| crystal | system | theory | remark | shortest edge of the pseudocubic cell [Å] | middle edge of the pseudocubic cell [Å] | longest edge of the pseudocubic cell [Å] |
|---|---|---|---|---|---|---|
| tetragonal (P42/nmc) ZrO2 with V on 12.5% of the cation sites and compensating vacancies on 3.12% of the cation sites | stress-free, one quasi-random Zr27V4O64 cell | r2SCAN | not checked against measurements; the tetragonal cell is distorted, and is tetragonal only on average | 5.078 | 5.081 | 5.281 |